{"compound": "Cr2CuC", "space_group": "Pmmn, orthorhombic", "method": "PBEsol+DMFT", "largest lasting moment of a d shell in the paramagnet [μB]": 0.780, "largest instantaneous moment of a d shell [μB]": 2.153, "mass enhancement of the quasiparticles": 1.569}
{"compound": "KFeFCl2", "space_group": "P4/mmm, tetragonal", "system": "substitutional Cs on the K site (Cs_K), 1 in 6", "method": "PBEsol+DMFT", "largest lasting moment of a d shell in the paramagnet [μB]": 3.880, "largest instantaneous moment of a d shell [μB]": 3.895}
{"compound": "ScFeCo2C", "space_group": "P4/mmm, tetragonal", "method": "PBEsol+DMFT", "largest lasting moment of a d shell in the paramagnet [μB]": 0.568, "largest instantaneous moment of a d shell [μB]": 1.794, "mass enhancement of the quasiparticles": 1.875}
{"compound": "L10 FeNi", "space_group": "P4/mmm, tetragonal", "system": "(110) surface plane, 3.5 Å film", "method": "PBEsol+DMFT", "largest lasting moment of a d shell in the paramagnet [μB]": 2.632, "largest instantaneous moment of a d shell [μB]": 2.809}
{"compound": "RhCo3N", "space_group": "Pm-3m", "system": "neutral Co-on-Rh antisite, 40-atom cell", "method": "PBEsol+DMFT", "largest lasting moment of a d shell in the paramagnet [μB]": 1.723, "largest instantaneous moment of a d shell [μB]": 1.914}
{"compound": "Mn3C (trimanganese carbide)", "space_group": "Pnma, orthorhombic", "method": "PBEsol+DMFT", "largest lasting moment of a d shell in the paramagnet [μB]": 0.541, "largest instantaneous moment of a d shell [μB]": 2.049, "mass enhancement of the quasiparticles": 1.538}
{"compound": "Ba2Ag2CoO2Se2", "space_group": "I4/mmm, tetragonal", "system": "(100) surface plane, 6.0 Å film", "method": "PBEsol+DMFT", "largest lasting moment of a d shell in the paramagnet [μB]": 2.730, "largest instantaneous moment of a d shell [μB]": 2.779}
{"compound": "stannite-type Cu2HgSnTe4", "system": "substitutional Ni on the Sn site (Ni_Sn), 1 in 4", "method": "PBEsol+DMFT", "largest lasting moment of a d shell in the paramagnet [μB]": 0.292, "largest instantaneous moment of a d shell [μB]": 0.996}
{"compound": "FePd8", "space_group": "I4/mmm, tetragonal", "system": "neutral Pd vacancy (V_Pd) (next to 1 Fe and 11 Pd), 27-atom cell", "method": "PBEsol+DMFT", "largest lasting moment of a d shell in the paramagnet [μB]": 3.034, "largest instantaneous moment of a d shell [μB]": 3.132}
{"compound": "La2FeZnC", "space_group": "P4/mmm", "method": "PBEsol+DMFT", "largest lasting moment of a d shell in the paramagnet [μB]": 0.653, "largest instantaneous moment of a d shell [μB]": 1.919}
{"compound": "B2 cobalt aluminide", "space_group": "Pm-3m, cubic", "method": "PBEsol+DMFT", "largest lasting moment of a d shell in the paramagnet [μB]": 0.143, "largest instantaneous moment of a d shell [μB]": 1.313}
{"compound": "Fe3Ge", "space_group": "Pm-3m, cubic", "system": "substitutional Re on the Ge site (Re_Ge), 1 in 8", "method": "PBEsol+DMFT", "largest lasting moment of a d shell in the paramagnet [μB]": 1.784, "largest instantaneous moment of a d shell [μB]": 2.319}
{"compound": "CoGa2Al6", "space_group": "Immm, orthorhombic", "system": "(001) surface plane, 12.4 Å film", "method": "PBEsol+DMFT", "largest lasting moment of a d shell in the paramagnet [μB]": 0.051, "largest instantaneous moment of a d shell [μB]": 1.288, "mass enhancement of the quasiparticles": 1.042}
{"compound": "Rb2VF4", "space_group": "I4/mmm, tetragonal", "system": "substitutional Ba on the Rb site (Ba_Rb), 1 in 8", "method": "PBEsol+DMFT", "largest lasting moment of a d shell in the paramagnet [μB]": 2.975, "largest instantaneous moment of a d shell [μB]": 2.992}
{"compound": "IrCo2Ga", "space_group": "F-43m, cubic", "system": "substitutional Mn on the Co site (Mn_Co) (next to 4 Co and 4 Ir), 25% Mn", "method": "PBEsol+DMFT", "largest lasting moment of a d shell in the paramagnet [μB]": 3.435, "largest instantaneous moment of a d shell [μB]": 3.627}
{"compound": "1T-vanadium diselenide", "system": "substitutional Nb on the vanadium site (Nb_V), 1 in 9", "method": "PBEsol+DMFT", "largest lasting moment of a d shell in the paramagnet [μB]": 0.734, "largest instantaneous moment of a d shell [μB]": 1.963}
{"compound": "ε-FeSi", "space_group": "P213", "system": "Zn substituting for Fe, 1 in 16", "method": "PBEsol+DMFT", "largest lasting moment of a d shell in the paramagnet [μB]": 0.447, "largest instantaneous moment of a d shell [μB]": 1.654}
{"compound": "WCr3", "space_group": "Fm-3m", "system": "neutral Cr vacancy (next to 8 Cr), 32-atom cell", "method": "PBEsol+DMFT", "largest lasting moment of a d shell in the paramagnet [μB]": 0.186, "largest instantaneous moment of a d shell [μB]": 2.011}
{"compound": "Rh4Co", "space_group": "C2/m, monoclinic", "system": "(001) surface plane, 11.2 Å film", "method": "PBEsol+DMFT", "largest lasting moment of a d shell in the paramagnet [μB]": 1.082, "largest instantaneous moment of a d shell [μB]": 1.771, "mass enhancement of the quasiparticles": 1.777}
{"compound": "Co2FeSi", "space_group": "Fm-3m, cubic", "method": "PBEsol+DMFT", "largest lasting moment of a d shell in the paramagnet [μB]": 2.485, "largest instantaneous moment of a d shell [μB]": 2.698}
{"compound": "ScMnPt2", "space_group": "I4/mmm, tetragonal", "system": "(100) surface plane, 4.1 Å film", "method": "PBEsol+DMFT", "largest lasting moment of a d shell in the paramagnet [μB]": 4.095, "largest instantaneous moment of a d shell [μB]": 4.163}
{"compound": "FePt4Pd4", "space_group": "I4/mmm", "system": "(100) surface, 8.2 Å film", "method": "PBEsol+DMFT", "largest lasting moment of a d shell in the paramagnet [μB]": 3.037, "largest instantaneous moment of a d shell [μB]": 3.152}
{"compound": "Mg2RhCoSb2", "space_group": "C2/c, monoclinic", "method": "PBEsol+DMFT", "largest lasting moment of a d shell in the paramagnet [μB]": 0.626, "largest instantaneous moment of a d shell [μB]": 1.440}
{"compound": "Co3Pt2Al", "space_group": "P4/mmm, tetragonal", "system": "(110) surface plane, 7.6 Å film", "method": "PBEsol+DMFT", "largest lasting moment of a d shell in the paramagnet [μB]": 1.875, "largest instantaneous moment of a d shell [μB]": 2.005}